Compound	Case	Method	Remark	Result
a Ga dangling bond (backed by three N) with added OH near the interface of SiO2 on the polar faces of Al0.25Ga0.75N	0.6 Å into the Al0.25Ga0.75N from interface 1, the metal face, (0001), of Al0.25Ga0.75N against SiO2	HSE06 hybrid DFT	one site in one model; a metastable level; a lower structure may be missing; the passivant also bonds to other atoms; this method missed its lab check	(+2/+1) charge transition level above the VBM of Al0.25Ga0.75N 0.38 eV
N dangling bond backed by two Si, with the N replaced by Se, near the interface of Si3N4 on polar Al0.25Ga0.75N	a-Si3N4, 3.3 Å from interface 1 on metal-polar Al0.25Ga0.75N(0001)	HISS	one site in one model; a metastable level in HSE06; the carrier is trapped on other atoms nearby; the same calculation in HSE06 missed its lab check	(+1/0) charge transition level above the VBM of Al0.25Ga0.75N 1.16 eV